DFT results

At the r²SCAN+rVV10 level, InTeZr [P4/nmm, #129] (partner: SrTiO3(001)) shows a work of adhesion to the SrTiO<sub>3</sub>(001) surface from r2SCAN with the rVV10 van der Waals correction of 0.55 J m-2 and a ratio of work of adhesion to work of cohesion for the interface with SrTiO<sub>3</sub>(001) (DFT, r2SCAN+rVV10) of 0.45.
At the r²SCAN+rVV10 level, In<sub>5</sub>Te<sub>2</sub>Zr<sub>3</sub> [I4/mmm, #139] (partner: SrTiO3(001)) shows a work of adhesion to the SrTiO<sub>3</sub>(001) surface from r2SCAN with the rVV10 van der Waals correction of 0.55 J m-2 and a ratio of work of adhesion to work of cohesion for the interface with SrTiO<sub>3</sub>(001) (DFT, r2SCAN+rVV10) of 0.45.